First-principles data

LiLaAg2 in P4/mmm, no. 123 / PW91 / E_form -0.1 eV atom⁻¹
InGaSc2N4 in P3m1, no. 156 / DFT (r2SCAN) / lowest zone-center optical phonon frequency (negative if imaginary) 78.20 1/cm
In3ScO6 in R3, no. 146 / DFT-PBE / lattice constant a 5.523 angstrom / unit cell dimension c 14.71 angstrom / density 6.221 g/cm³ / average nearest-neighbor distance 2.127 angstrom / shortest Sc nearest-neighbour distance 2.089 angstrom / first-shell Sc bond distance (max.) 2.216 angstrom
PbCdZrTe4 in R3m, no. 160 / rev-vdW-DF2 / volume per atom 33 A^3/atom
NbMoO5 in Amm2, no. 38 / LAK (remark: doubtful: it includes the strain energy of another functional's geometry) / E_form -2.6 eV atom⁻¹
hafnium titanate (HfTiO4) in Pmmm, no. 47, +6.75% shear strain between [100] and [001] / hybrid DFT (HSE06) / calculated minimum direct energy gap 3.357 eV
Sr2FeTeO6 in Fm-3m, no. 225 / PET-OMat-S (machine-learned potential) / lowest zone-center optical phonon frequency (negative if imaginary) -140.7 1/cm
In2GaAlN4 in Cm, no. 8 / DFT (r2SCAN) (remark: doubtful: it includes the strain energy of another functional's geometry) / E_form -0.5 eV atom⁻¹
Sr2HfGeO6 in Fm-3m / DFT (r2SCAN) / E_form -3.1 eV atom⁻¹
GeSi5N8 in Pm, no. 6, +1.5% uniaxial strain along [010] / HSE06@PBE / calculated energy gap 5.2 eV
LuScSi2O7 in C2, no. 5, at 2 GPa / vdW-DF-cx / calculated energy gap 4.9 eV
CrZnTe2 in R-3m, no. 166 / MACE-MPA-0 (machine-learned potential) (remark: not the ground state) / volume per atom 24 A^3/atom
MnCoB in Pnma, no. 62, on the lattice of MnCoP / DFT-PBEsol / average nearest-neighbor distance 2.206 angstrom / average B-site bond length (9 nearest neighbors) 2.328 angstrom
YSi2NbO8 in I-4, no. 82, +1.5% biaxial strain in the (100) plane / mBJ / calculated minimum direct energy gap 3.435 eV
zirconium(IV) carbide (ZrC) in P63/mmc, no. 194 / WC / density of states at the Fermi energy 0.154 states/eV per atom / average Fermi velocity 6.652 10⁵ m/s
CdZnGeO4 in Imma, no. 74 / DFT-PBEsol (remark: doubtful) / hole effective mass m_h* harmonically averaged over directions 2.721 mₑ